Simulation summary

Formula & Symmetry & Theory & Result \\
\hline
Fe2Rh4ZnGa & P4/mmm & r2SCAN with spin–orbit coupling & magnetic anisotropy constant -0.013 MJ/m³; magnetic anisotropy energy -0.0042 meV per magnetic atom \\
Sc4CoNi2Pt & R-3m & r2SCAN with spin–orbit coupling & magnetic anisotropy constant 0.19 MJ/m³; magnetic anisotropy energy 0.15 meV per magnetic atom \\
TaV5Mn6 & Cmmm & r2SCAN with spin–orbit coupling & magnetic anisotropy constant 0.12 MJ/m³; magnetic anisotropy energy 0.011 meV per magnetic atom \\
Zr3Fe & C2/m & r2SCAN with spin–orbit coupling & magnetic anisotropy constant 0.11 MJ/m³ \\
V4SnGeN2 & P-6m2 & r2SCAN with spin–orbit coupling & magnetic anisotropy constant 0.16 MJ/m³; magnetic anisotropy energy 0.026 meV per magnetic atom \\
dichromium boride & Fddd & r2SCAN with spin–orbit coupling & magnetic anisotropy constant 0.17 MJ/m³; magnetic anisotropy energy 0.015 meV per magnetic atom \\
MnPd7 & Cmmm & r2SCAN with spin–orbit coupling & magnetic anisotropy constant 0.14 MJ/m³; magnetic anisotropy energy 0.11 meV per magnetic atom; magnetic anisotropy field 0.55 T; magnetic hardness parameter 0.65; bound on the energy product 83 kJ/m³ \\
Hf3CrAl3Ge2 & P-62m & r2SCAN with spin–orbit coupling & magnetic anisotropy constant 0.057 MJ/m³; magnetic anisotropy energy 0.054 meV per magnetic atom \\
Ba3FeSbO7 & I4mm & r2SCAN with spin–orbit coupling & magnetic anisotropy constant 0.014 MJ/m³; magnetic anisotropy energy 0.015 meV per magnetic atom \\
B2 CoGa & Pm-3m & r2SCAN with spin–orbit coupling & magnetic anisotropy constant -0.071 MJ/m³; magnetic anisotropy energy -0.010 meV per magnetic atom \\
V3Cr2Mn & P4/mmm & r2SCAN with spin–orbit coupling & magnetic anisotropy constant -0.12 MJ/m³; magnetic anisotropy energy -0.0098 meV per magnetic atom \\
MgFe6Ge4 & R-3m & r2SCAN with spin–orbit coupling & magnetic anisotropy constant 0.14 MJ/m³; magnetic anisotropy energy 0.021 meV per magnetic atom \\
TiV2 & P63/mmc & r2SCAN with spin–orbit coupling & magnetic anisotropy constant -0.022 MJ/m³; magnetic anisotropy energy -0.012 meV per magnetic atom \\
Ti4FeRh3 & P4/mmm & r2SCAN with spin–orbit coupling & magnetic anisotropy constant -0.050 MJ/m³; magnetic anisotropy energy -0.036 meV per magnetic atom \\
Ti4CrRh3 & P4/mmm & r2SCAN with spin–orbit coupling & magnetic anisotropy constant 0.0065 MJ/m³; magnetic anisotropy energy 0.0047 meV per magnetic atom \\
Zr2TiBi & P4/mmm & r2SCAN with spin–orbit coupling & magnetic anisotropy constant 0.084 MJ/m³; magnetic anisotropy energy 0.047 meV per magnetic atom \\
CaCo2B2N & I4/mmm & r2SCAN with spin–orbit coupling & magnetic anisotropy constant 0.13 MJ/m³; magnetic anisotropy energy 0.025 meV per magnetic atom \\
Hf2Mn & P-3m1 & r2SCAN with spin–orbit coupling & magnetic anisotropy constant 0.42 MJ/m³; magnetic anisotropy energy 0.15 meV per magnetic atom \\
Co5Pt6Cu & Cmmm & r2SCAN with spin–orbit coupling & magnetic anisotropy constant 0.080 MJ/m³; magnetic anisotropy energy 0.016 meV per magnetic atom \\
MnHfSb2O8 & Cmmm & r2SCAN with spin–orbit coupling & magnetic anisotropy constant 0.018 MJ/m³; magnetic anisotropy energy 0.017 meV per magnetic atom \\
Sc2CoNi & P4/mmm & r2SCAN with spin–orbit coupling & magnetic anisotropy constant -0.049 MJ/m³; magnetic anisotropy energy -0.019 meV per magnetic atom \\
Sr2LaRuO6 & C2/m & r2SCAN with spin–orbit coupling & magnetic anisotropy constant 0.11 MJ/m³; magnetic anisotropy energy 0.11 meV per magnetic atom \\
VCoIrZn & F-43m & r2SCAN with spin–orbit coupling & magnetic anisotropy constant -0.42 MJ/m³; magnetic anisotropy energy -0.14 meV per magnetic atom \\
LiFe6Ge6 & P6/mmm & r2SCAN with spin–orbit coupling & magnetic anisotropy constant -0.45 MJ/m³; magnetic anisotropy energy -0.083 meV per magnetic atom \\